Calculated properties

When a near-interface Si dangling bond backed by three O, SiO₂ on Si₀.₅Ge₀.₅(001) strained to Si (3.6 Å into the amorphous SiO2 from interface 2, total charge 0, reaction: Si-H + HF → Si-F + H2) is calculated with RPBE (remark: one path at one site in one model; not checked against measurements), the ΔETS relative to a lone neutral passivated DB and HF gas is 1.61 eV, the product-state energy referenced to the isolated neutral passivated defect and gaseous HF is -1.05 eV and the reaction energy for infinitely separated reactants and products is -1.20 eV.